Calculated properties

Crystal  System  Functional  Remark  Result
β-Ga2O3:Mo (C2/m, [Mo] = 6.3×10²⁰ cm⁻³, on 1.67% of Ga sites)  neutral dopant in a periodic supercell, site coordinated by 6 O, undoped r2SCAN lattice parameters, without SOC  LAK on r²SCAN geometries  not checked against measurements  calculated mean energy of the second-lowest majority-spin impurity band in the gap (above the valence band edge) 2.55 eV; calculated bottom of the second-lowest majority-spin impurity band in the gap (above the valence band edge) 2.52 eV; calculated top of the second-lowest majority-spin impurity band in the gap (above the valence band edge) 2.59 eV; filling of the second-lowest majority-spin impurity band in the gap 100 %; share on Mo of the second-lowest majority-spin impurity band in the gap 79 %; weight of the second-lowest majority-spin in-gap impurity band on the atoms neighboring Mo 15 %
a Si dangling bond (backed by two O and one Si) near the interface of SiO2 on Si0.75Ge0.25(110) strained to Si  1.4 Å into the amorphous SiO2 from interface 1, total charge 0, reaction: Si• + H2O → Si-OH + H  LC-ωPBE  one path at one site in one model; the released atom ends up bonded, not free; an end point may not be fully relaxed; more than one step, with one saddle converged; not checked against measurements  apparent activation energy relative to the separated neutral dangling bond and gas-phase H2O 0.52 eV
zincblende Al0.67Sc0.33N with 6.25% Hf and 2.08% charge-compensating vacancies on the cation sublattice  0 GPa, Al28Sc16Hf3N48 quasirandom supercell, single configuration  r²SCAN+rVV10  -  V/N_cation 23.94 Å^3
gaseous CF3COMe⁻  doublet, anion of: 1,1,1-trifluoroacetone  ωB97X-D3(BJ)  -  shortest C–H bond distance 1.094 Å; maximum C–H bond length 1.105 Å; shortest C–C bond 1.477 Å; largest bonded C–C distance 1.515 Å; d(C-O) 1.288 Å; shortest C–F bond distance 1.356 Å